[DFT-r2SCAN] plumbous oxide, 2D sheet, +2% uniaxial strain along a shortest lattice vector, other dimensions held (remark: without LO-TO splitting): highest zone-center phonon frequency = 540 cm⁻¹
[DFT-r2SCAN] Al2 B1 N3, 2D sheet, +2% biaxial strain in its plane (remark: without LO-TO splitting): highest zone-center phonon frequency = 1036 cm⁻¹